First-principles data

At the r²SCAN level, La2BeB7 (Pmc21) shows a total magnetic moment per atom of 0.0 μ_B/atom.

According to GGA-PBEsol, hexagonal V₂CP₂ (P6₃/mmc) has a total magnetic moment per atom of 0.0 μ_B/atom.

According to r2SCAN+rVV10, monoclinic CsInSe₂ (C2/c) has a total magnetic moment per atom of 0.0 μ_B/atom.

According to r²SCAN, orthorhombic Ca₅Al₂Si₂N₈ (Pbcn) has a total magnetic moment per atom of 0.0 μ_B/atom.

According to r²SCAN, Ni10O9 (R-3m) has a total magnetic moment per atom of 0.0 μ_B/atom.

According to r²SCAN, monoclinic Ca₃Au₂O₄ (C2/m) has a total magnetic moment per atom of 0.0 μ_B/atom.

At the r²SCAN level, Ca2Y3Ge3 (P63/mcm) (remark: the magnetic order is undecided) shows a total magnetic moment per atom of 0.1 μ_B/atom.

At the r²SCAN level, rhombohedral Ba₉Pd₆O₂ (R3) shows a total magnetic moment per atom of 0.0 μ_B/atom.

At the r2SCAN+U level, rhombohedral LaBiO₃ (R3̄m) shows a total magnetic moment per atom of 0.0 μ_B/atom.

At the r2SCANh level, triclinic Ge₆Si₆TeS₂₃ (P1) shows a total magnetic moment per atom of 0.0 μ_B/atom.

At the r²SCAN level, monoclinic Ag₂NiO₂ (C2/m) (remark: the magnetic order is undecided) shows a total magnetic moment per atom of 0.0 μ_B/atom.

According to r²SCAN, B2 IrAl (Pm-3m) has a total magnetic moment per atom of 0.0 μ_B/atom.